First-principles data

amorphous SiO2 with 4.1×10¹⁴ OH/cm², HfCl4 adsorbed on a full inhibitor layer of butyltrihydroxysilane (bound by Si(nBu)(OH)3 + H* → SiC4H11O2* + H2O; 2.8 per nm²), less one molecule per cell,, surface cell area 1.45 nm², p = 10 Pa by transition-state theory on ωB97M-V//r²SCAN+rVV10 (remark: not checked against measurements; one patch of a glass that a learned potential made; the slab has a lower form; with estimated vibrations) -> log10 of the fractional coverage of physisorbed or chemisorbed intact molecules in equilibrium with the gas at 250 °C, not counting reactions 0.0
amorphous Al2O3 with 7.2×10¹⁴ OH/cm², H2 adsorbed on a full inhibitor layer of 1,2,4-triazole (bound by triazole + OH* → C2H2N3* + H2O; 2.7 per nm²), surface cell area 1.11 nm², p = 10 Pa by transition-state theory on rev-vdW-DF2//r²SCAN+rVV10 (remark: r2SCAN+rVV10 missed its lab check on layers' densities and losses; one patch of a glass that a learned potential made; the slab has a lower form) -> log10 of the fractional coverage of physisorbed or chemisorbed intact molecules in equilibrium with the gas at 250 °C, not counting reactions -9.5
pristine Ru(0001), bis(acetylacetonato)dicarbonylruthenium adsorbed on a full inhibitor layer of (dimethylamino)trimethylsilane (bound by SiMe3(NMe2) → SiC5H14N* + ½ H2; 1.9 per nm²), less one molecule per cell,, surface cell area 1.57 nm², p = 10 Pa by transition-state theory on optB88-vdW//r²SCAN+rVV10 (remark: not checked against measurements; with estimated vibrations) -> log10 of the fractional coverage of physisorbed or chemisorbed intact molecules in equilibrium with the gas at 250 °C, not counting reactions 0.0
amorphous HfO2 with 6.7 OH per nm², hexamethyldisilazane adsorbed, 1.19 nm² cell, gas at 10 Pa by transition-state theory on rev-vdW-DF2//r²SCAN+rVV10 (remark: not checked against measurements; one patch of a glass that a learned potential made) -> log10 of the fractional coverage of physisorbed or chemisorbed intact molecules in equilibrium with the gas at 250 °C, not counting reactions -6.7
non-crystalline Si3N4 with 4.3 NH2 and 4.3 NH groups per square nanometre and MoO2Br grafted onto N by reaction of MoO2Br2 with a surface N-H group (HBr released), H2 adsorbed, surface cell area 1.16 nm², p = 10 Pa by transition-state theory on rev-vdW-DF2//r²SCAN+rVV10 (remark: not checked against measurements; one patch of a glass that a learned potential made; the precursor's own reaction is doubtful; the slab has a lower form) -> log10 of the fractional coverage of physisorbed or chemisorbed intact molecules in equilibrium with the gas at 250 °C, not counting reactions -7.5
pristine Mo(110), MoCl5 adsorbed on a full inhibitor layer of hexanethiol (bound by HexSH → C6H13* + S* + ½ H2; 2.6 per nm²), surface cell area 1.54 nm², p = 10 Pa by transition-state theory on r²SCAN+rVV10 (remark: not checked against measurements; the adsorbed precursor is ionized, so this holds only at about one per cell; with estimated vibrations) -> log10 of the fractional coverage of physisorbed or chemisorbed intact molecules in equilibrium with the gas at 400 °C, not counting reactions 0.0
bare W(110), MoF6 adsorbed on a full inhibitor layer of bis(dimethylamino)dimethylsilane (bound by SiMe2(NMe2)2 → SiC4H12N* + C2H6N*; 1.3 per nm²), 1.48 nm² cell, gas at 10 Pa by transition-state theory on optB88-vdW//r²SCAN+rVV10 (remark: not checked against measurements; with estimated vibrations) -> log10 of the fractional coverage of physisorbed or chemisorbed intact molecules in equilibrium with the gas at 400 °C, not counting reactions 0.0
F-terminated TiN(111) (a full F monolayer on the sites of the next N layer), (dimethylamino)trimethylsilane adsorbed, surface cell area 0.93 nm², p = 10 Pa by transition-state theory on rev-vdW-DF2//r²SCAN+rVV10 (remark: not checked against measurements) -> log10 of the fractional coverage of physisorbed or chemisorbed intact molecules in equilibrium with the gas at 250 °C, not counting reactions -9.4
amorphous TiO2 with 4.1×10¹⁴ OH/cm², tetrakis(dimethylamido)hafnium adsorbed on a full inhibitor layer of acetic acid (bound by AcOH + OH* → C2H3O2* + H2O; 4.1 per nm²), less one molecule per cell,, surface cell area 1.46 nm², p = 10 Pa by transition-state theory on HSE06-D3(BJ)//r²SCAN+rVV10 (remark: not checked against measurements; one patch of a glass that a learned potential made; with estimated vibrations) -> log10 of the fractional coverage of physisorbed or chemisorbed intact molecules in equilibrium with the gas at 250 °C, not counting reactions -8.8
pristine Co(0001), MoCl5 adsorbed on a full inhibitor layer of (dimethylamino)trimethylsilane (bound by SiMe3(NMe2) → SiC5H14N* + ½ H2; 2.0 per nm²), surface cell area 1.47 nm², p = 10 Pa by transition-state theory on r²SCAN+rVV10 (remark: not checked against measurements; the inhibitors move aside, over an unknown barrier; with estimated vibrations) -> log10 of the fractional coverage of physisorbed or chemisorbed intact molecules in equilibrium with the gas at 400 °C, not counting reactions 0.0
hydroxylated monoclinic ZrO2(-111), with 4.5 bridging OH per nm², carrying the product of O-H* + RuCp2 → O-Ru(C5H5)* + CpH, H2 adsorbed, surface cell area 1.33 nm², p = 10 Pa by transition-state theory on HSE06-D3(BJ)//r²SCAN+rVV10 (remark: not checked against measurements; the precursor's own reaction is doubtful) -> log10 of the fractional coverage of physisorbed or chemisorbed intact molecules in equilibrium with the gas at 250 °C, not counting reactions -8.3
pristine Cu(111), tricarbonyl(trimethylenemethane)ruthenium adsorbed on a full inhibitor layer of hexanethiol (bound by HexSH → C6H13S* + ½ H2; 6.1 per nm²), less one molecule per cell,, surface cell area 1.48 nm², p = 10 Pa by transition-state theory on r²SCAN+rVV10 (remark: not checked against measurements; with estimated vibrations) -> log10 of the fractional coverage of physisorbed or chemisorbed intact molecules in equilibrium with the gas at 250 °C, not counting reactions -9.0